| Compound | System | Theory | min. bond length (W-F) [Å] | Maximum W–F bond length [Å] | W–oxo bond length [Å] | W–OH distance [Å] | W–O(water) bond distance [Å] |
|---|---|---|---|---|---|---|---|
| [WOF3(OH)(H2O)]- in aqueous media | distorted octahedral geometry, doublet spin state | B3LYP-D4/C-PCM with no outer waters | 1.971 | 1.988 | 1.722 | 1.970 | 2.404 |